Within PBE+D3(BJ), a sheet of MoSeTe [Pm] (1 layer) is found to have a work function of 4.58 eV.
In the lab, PtSi (Pnma) shows a work function of 5.4 eV (300 K). the MnP-type PtSi(100) surface (11.2 Å thick layer) was studied in PBEsol, where its work function equals 5.05 eV.
The (100) surface of Ni4GeSi [Pmn21] (7.5 Å film) was studied in PBEsol, where its work function equals 5.00 eV.
the Al4CuRh(100) surface [I422] (6.0 Å thick layer) was studied in PBEsol, where its work function equals 4.37 eV.
Within LDA, the TiYGe(100) surface [P4/nmm] (4.0 Å thick layer) is found to have a work function of 3.30 eV.
Within LDA, neutral antisite gallium on the selenium sublattice in a sheet of GaSe (36-atom supercell) (remark: doubtful) is found to have a work function of 4.95 eV.
the MoW2Si6(100) surface [C2/m] (17.6 Å thick layer) was studied in LDA, where its work function equals 4.87 eV.
Within PBEsol, the (11-20) surface of FeCoNi [P3m1] (4.9 Å film) is found to have a work function of 4.42 eV.